## polar orthorhombic ZrO₂ containing Ge on 6.25% of cation sites and uncompensated V_O on 1.56% of O sites, unstressed, one Zr₃₀Ge₂O₆₃ SQS, uniform polarization inversion, SA-type oxygen displacement across the cation planes, Pbcm structure on the path
r2SCAN+rVV10 results
remark: this method missed its lab check; real films switch at far lower fields
forward-switching intrinsic E_c, from the steepest gradient of the energy–polarization path: 14.2 MV/cm
intrinsic E_c from the steepest slope of the path (backward): 14.4 MV/cm

## ferroelectric orthorhombic (Pca2_1) ZrO₂ with 3.12% uncompensated oxygen vacancies (per O site), homogeneous switching, Pca2_1 → Pbcm → Pca2_1 with O crossing the cation planes, stress-free Zr₃₂O₆₂ cell
DFT (LDA) results
remark: the same calculation in r2SCAN+rVV10 missed its lab check; real films switch at far lower fields
forward-switching intrinsic E_c, from the steepest gradient of the energy–polarization path: 12.2 MV/cm
intrinsic E_c from the steepest slope of the path (backward): 12.2 MV/cm